DFT results

a stack of monoclinic HfO2(001) between Ti3AlC(001) electrodes (interface 1) was studied in r2SCAN (remark: one small model of the interface), where its Al-Hf bonds per unit interface area, from electrode Al to oxide Hf equals 3.0 per nm², its arithmetic mean of the Al-Hf bond lengths linking the electrode to the oxide equals 3.10 angstrom, its Al-O bonds per unit interface area, from electrode Al to oxide O equals 2.3 per nm², its arithmetic mean of the Al-O bond lengths linking the electrode to the oxide equals 1.91 angstrom, its Ti-O bonds per unit interface area, from electrode Ti to oxide O equals 6.8 per nm² and its arithmetic mean of the Ti-O bond lengths linking the electrode to the oxide equals 2.12 angstrom.